Compound, Space group, Theory, Average volume per atom [Å³ per atom]
As8FeNi3, "P2/m, no. 10", r2SCAN, 16.1